r2SCAN gives monoclinic NiPd$_{2}$PtGe$_{4}$ (Pm) a unit-cell parameter a of 5.657 Å, a unit-cell parameter b of 3.593 Å, a lattice constant c of 6.122 Å, a density ρ of 10.10 g/cm3, a mean NN distance of 2.445 Å and a lattice angle β of the conventional cell of 90.16 °. r2SCAN+rVV10 predicts that trigonal PtHf$_{2}$Zr$_{2}$Se$_{10}$ (P3m1) (-0.75% uniaxial strain along [11-20]) has a calculated band gap of 0.4 eV. SevenNet-0 (machine-learned potential) gives monoclinic Ga$_{9}$Mn$_{3}$Y (C2/m) an average volume per atom of 16 Å^3/atom. optB88-vdW gives monoclinic Al$_{5}$Ni$_{3}$Pt$_{2}$ (C2/m) (-1.5% biaxial strain in the (001) plane) a density of states N(E) averaged over approximately E$_{F}$ ± 0.2 eV of 0.378 states/eV per atom. PBEsol+SOC predicts that MnCoAl2 (P4/mmm) has a density of states N(E) averaged over approximately E$_{F}$ ± 0.2 eV of 0.694 states/eV per atom, a maximum local spin moment of 1.620 μ_B and a maximum on-site orbital magnetic moment (absolute value) of 0.021 μ_B. MACE-MPA-0 (machine-learned potential) predicts that VPd6In (P4/mmm) has an average volume per atom of 16 Å^3/atom. GW (G₀W₀@r2SCAN) gives monoclinic ZnInI$_{3}$ (C2/m) an absorption edge at α = 10 μm⁻¹ of 4.427 eV, a R(589 nm) of 14.46 %, a RI at 589 nm of 2.227, a k at 589 nm of 0.000, a RI at 193 nm of 2.062 and a k at 193 nm of 1.863. r2SCAN predicts that monoclinic Zn$_{2}$Ag$_{9}$ (C2/m) has a density of states N(E) averaged over approximately E$_{F}$ ± 0.4 eV of 0.259 states/eV per atom.